clean amorphous InGaZnO4 surface, C atom (in C4H10In; bonded to 2 H, C and In; one of 2 alike) of reacted InEt3 (split into C4H10In (on O) and C2H5 (on In)), θ = 0.86 nm⁻²
functional: r2SCAN ΔSCF on r2SCAN+rVV10 geometries
remark: not checked against measurements; one small patch, and a learned potential made the glass; other products may be lower
core-level C 1s binding-energy shift (relative to C bonded to 2 H, C and In in gaseous InEt3): 0.39 eV
initial-state part of the C 1s shift (relative to C bonded to 2 H, C and In in gaseous InEt3): 1.31 eV
final-state (screening) part of the C 1s shift (relative to C bonded to 2 H, C and In in gaseous InEt3): -0.92 eV

C2H4_ad → 2 CH2_ad on Al/Ni-terminated NiAl(110)
functional: rev-vdW-DF2
remark: this method missed its lab check
Ea from the adsorbed reactant: 1.31 eV
transition-state energy referenced to the vapor-phase reactant: 0.82 eV

single Co adatom on a pseudomorphic Co bilayer on the Cu(111) surface
functional: r2SCAN+rVV10
remark: not checked against measurements; the added element's arrangement is assumed
lowest hopping diffusion barrier: 0.071 eV

Mo(NH)F* dissociation to MoNF* and H* on the Mo/N termination of β-Mo2N(001)
functional: rev-vdW-DF2
TS N···H distance (bond cleavage): 1.50 Å
modulus of the imaginary harmonic frequency of the transition structure on a rigid slab: 1317 cm-1
transition-state net Bader charge of the adsorbate: -0.88 e
E_ZPE(TS) − E_ZPE(IS): -0.16 eV

monoclinic (P21/c) ZrO2 with Y on 12.5% of the cation sites, Ce on 6.25% of the cation sites and compensating vacancies on 3.12% of the O sites, stress-free, one quasi-random Zr26Y4Ce2O62 cell
functional: HSE06 hybrid DFT
remark: not checked against measurements
tr(ε∞)/3: 4.39

amorphous oxide with a metal composition of In:Ga:Zn = 1:2:1, O atom (bonded to 2 Ga and 1 Zn; 3.43 Å from the defect) at interstitial H (charge -1; as a hydroxyl; nearest metals Zn at 2.4 Å, Ga at 2.5 Å, Zn at 2.6 Å, Ga at 2.7 Å and Zn at 2.7 Å)
functional: LAK on r2SCAN geometries
remark: such values missed their lab check; a learned potential made the glass; it may ionize in a larger cell; metals trap two of the electrons, and in HSE06 such forms are almost never as stable as charge +1
¹⁷O quadrupole coupling C_Q (eQV_zz/h): 4.37 MHz

copper–iridium neutral-atom pair in isolation, lowest-energy state found, classical scattering from the repulsive branch, as a function of c.m. collision energy
functional: scalar-relativistic r2SCAN
remark: not checked against measurements
momentum-transfer cross section at 100 eV: 4.26 Å²
momentum-transfer cross section at 300 eV: 2.78 Å²
momentum-transfer cross section at 1000 eV: 1.61 Å²
momentum-transfer cross section at 3000 eV: 0.915 Å²

gas-phase electron-impact dissociative ionization e + RuCl2(OH) → RuCl2⁺ + OH + 2e
functional: CCSD(T)//ωB97X-D3(BJ)
remark: not checked against measurements; a ground state's spin is unsure
0 K thermochemical limit for the reaction: 12.24 eV

gas-phase conversion of Nb(CH3)3Cl2 to Nb(SiH3)(CH3)3Cl via silylation by Si2H6 with release of SiH3Cl
functional: PW6B95-D3(BJ)//ωB97X-D3(BJ)
remark: not checked against measurements
ΔrH(298 K): 68.7 kJ/mol

hydroxylated monoclinic HfO2(-111) with terminal OH, bridging OH and H2O densities of 2.3, 2.3 and 2.3 nm⁻² respectively, band of the torsion of OH bonded to Hf (3 modes per cell), simulation cell of 1.3 nm²
functional: rev-vdW-DF2
remark: such values missed their lab check in r2SCAN+rVV10
mean harmonic wavenumber weighted by IR intensity: 572 cm-1

Ti3SiC2 in #194, W diffusion by exchange with a vacancy, on the Si sublattice, in a pair with one Si vacancy
functional: optB86b-vdW on r2SCAN geometries
remark: the same calculation in r2SCAN missed its lab check; diffusion in real samples may be far faster
Ea for diffusion, equilibrium cv, vs. bulk Si: 3.28 eV

(0001) surface of β-Si3N4 covered by 6.0 NH2 and 6.0 NH per nm², reaction N-H* + HfCp(NMe2)3 → N-Hf(NMe2)3* + CpH (first ligand exchange), surface supercell of 1.50 nm²
functional: transition-state theory on HSE06-D3(BJ)//r2SCAN+rVV10
remark: r2SCAN+rVV10 missed its lab check on barriers; a higher saddle may lie on the way
log10 of the rate constant in s⁻¹ from the adsorbed state at 100 °C: -12.6
log10 of the rate constant in s⁻¹ from the adsorbed state at 200 °C: -7.2
log10 of the rate constant in s⁻¹ from the adsorbed state at 300 °C: -3.6
log10 of the rate constant in s⁻¹ from the adsorbed state at 400 °C: -1.1